Calculated properties

Task: estimate the PBE0 result for In₅PAs₄ (R3m).
Answer: calculated smallest direct gap 1.245 eV

Q: What does HSE06 hybrid DFT give for Bi₂O₂Se (I4/mmm) (applied [100]–[001] shear of +1.5%)?
A: The calculated smallest direct gap is 2.005 eV.

Task: estimate the DFT (PBEsol) result for PbZrBa₂O₆ (P4/mmm).
Answer: calculated smallest direct gap 0.827 eV

Q: What does HSEsol give for PtSe (P4₂/mmc) (in the unit cell of PtS)?
A: The calculated smallest direct gap is 1.637 eV.